Computed values

An O atom (bonded to 3 Ga at 1.87 to 1.93 Å) in amorphous InGaZnO4 (cooled at 3 K/ps) (defect-free, quenched sample 8) was studied in r²SCAN with semicore states (remark: such values missed their lab check; a learned potential made the glass), where its ¹⁷O quadrupole coupling constant (C_Q) equals 4.75 MHz.